Task: estimate the DFT (PBEsol) result for Al at Hf's lattice site in an m-HfO2(010) stack between W(110) electrodes (3.0 Å from the electrode's outer plane at interface 1, at a site bonded to 5 O, 9.4×10¹³ per cm²) (remark: one site in one model; only its sign was checked against measurements).
Answer: change in the barrier to electrons at the gate electrode (positive when the effective work function goes up) 0.05 eV

Task: estimate the DFT (PBEsol) result for F on O's site in a stack of amorphous HfO2 and amorphous SiO2 between TiN(001) electrodes with 1.7 more O per nm² (distance 2.1 Å to the electrode's outermost atomic plane, interface 1 with amorphous HfO2, bonds to 2 Hf + 1 Ti, 8.6×10¹³ cm⁻²) (remark: one site in one model; only its sign was checked against measurements).
Answer: change in the barrier to electrons at the gate electrode (positive when the effective work function goes up) -0.15 eV

Q: What does r2SCAN meta-GGA give for substitutional La on the Zr site in the TiN(111)/orthorhombic Hf0.5Zr0.5O2/TiN(111) stack with 5.6 extra O atoms per nm² (2.9 Å from the electrode's outer plane at interface 2, at a site bonded to 6 O, 6.3×10¹³ per cm²) (remark: one site in one model; the oxide holds a little charge at the Fermi level; only its sign was checked against measurements)?
A: The change in the barrier to electrons at the gate electrode (positive when the effective work function goes up) is 0.14 eV.

Task: estimate the DFT (PBEsol) result for F interstitial in an Pt(111)/amorphous HfO2/Pt(111) stack (interface 1, 1.9 Å from the electrode's surface plane, 9.9×10¹³ /cm²) (remark: one site in one model; only metastable here; only its sign was checked against measurements).
Answer: change in the barrier to electrons at the gate electrode (positive when the effective work function goes up) 0.06 eV